Calculated properties

With rev-vdW-DF2//r2SCAN+rVV10, we obtain for the etch step *RuO + *F → RuOF(g) (the Ru is an adatom, and takes F from the terrace) on Ru(0001) at a terrace loading of 4.0 F/nm² (simulation cell with a 1.01 nm² cross-section parallel to the surface) (remark: not checked against measurements; a structure isn't fully relaxed) an energy of reaction forming the adsorbed product, lowest-energy structure found of -0.57 eV.
With optB88-vdW//r2SCAN+rVV10, we obtain for the reaction O-H* + SiH(NMe2)3 → O-SiH(NMe2)2* + HNMe2 (SiH(NMe2)3 = tris(dimethylamino)silane) on methylated a-SiO2 representing SiOCH, with surface densities of 2.8 nm⁻² for Si-CH3 and 1.4 nm⁻² for OH (cell footprint 1.45 nm²) (remark: not checked against measurements; one patch of a glass that a learned potential made; the slab may have a lower form) a reaction energy including product desorption, relative to the separated reactants of -1.12 eV.
Calculations on Al–I bond scission of AlI* to Al* + I* over Mo(321) with r2SCAN+rVV10//rev-vdW-DF2 (remark: this method puts whole depositions too far uphill) yield a surface reaction energy ΔE, each adsorbate in its own cell of -0.39 eV.
With RPBE//rev-vdW-DF2, we obtain for the conversion of surface-bound TiCpCl3 and AlI2 into surface-bound TiCpCl2 and AlClI2 on aluminum-terminated Al3Ti(110) (remark: this method puts whole depositions too far uphill) a surface reaction energy ΔE, each adsorbate in its own cell of -0.45 eV.
With r2SCAN+rVV10//rev-vdW-DF2, we obtain for the reaction CH3NC(CH3)N* → CH3NC(CH2)N* + H* on Al-terminated RuAl(100) (remark: not checked against measurements; the program warned about an electronic state) a surface reaction energy ΔE, each adsorbate in its own cell of 0.01 eV.
Calculations on the etch step (*Ge)2(*GeCl)GeCl → the surface without it + GeCl2(g) (GeCl2 leaving, with its neighbour's Cl; once the site has reacted with 1 Cl2) on bare Ge(100) slab with p(2×2) buckled dimer rows (simulation cell with a 1.28 nm² cross-section parallel to the surface) with RPBE//r2SCAN+rVV10 (remark: r2SCAN+rVV10 missed its lab check on desorption; for the first to leave a perfect terrace; other bonds change too) yield a ΔEr for forming the separated products of 2.37 eV and a desorption energy of the gaseous reaction product of 0.81 eV.
With RPBE//rev-vdW-DF2, we obtain for HCO* → CO* + H* on Ir(211) (remark: not checked against measurements) a surface reaction energy ΔE, each adsorbate in its own cell of -1.25 eV.
With optB88-vdW//rev-vdW-DF2, we obtain for the reaction Mo(NH2)I2* → Mo(HI)(NH)I* on Mo/N-terminated β-Mo2N(001) (remark: this method puts whole depositions too far uphill; the program warned about an electronic state) a surface reaction energy ΔE, each adsorbate in its own cell of 2.20 eV.
Calculations on the conversion of adsorbed CCHCHCHC and adsorbed oxygen into adsorbed CCHCCHC and adsorbed OH on Ni(111) with r2SCAN+rVV10//rev-vdW-DF2 (remark: not checked against measurements) yield a surface reaction energy ΔE, each adsorbate in its own cell of 0.61 eV.
With RPBE//rev-vdW-DF2, we obtain for the reaction NiHCl* → NiCl* + H* on Al/Ni-terminated NiAl(110) (remark: this method puts whole depositions too far uphill) a surface reaction energy ΔE, each adsorbate in its own cell of 0.11 eV.
With rev-vdW-DF2, we obtain for Ti(CH3)Cl* ⟶ Ti(CH3)* + Cl* at the Al-terminated (110) facet of γ-phase TiAl (remark: this method puts whole depositions too far uphill) a surface reaction energy ΔE, each adsorbate in its own cell of 0.91 eV.
With rev-vdW-DF2//r2SCAN+rVV10, we obtain for the etch step *ReF3 + *F → ReF4(g) (the Re is an adatom, and takes F from the terrace) on Re(0001) at a terrace loading of 1.0 F/nm² (simulation cell with a 1.05 nm² cross-section parallel to the surface) (remark: not checked against measurements; the open-shell product is less sure) a ΔEr for forming the separated products of 4.23 eV, a desorption energy of the gaseous reaction product of 3.75 eV and an E_des of the product from its lowest-energy adsorbed state found of 3.86 eV.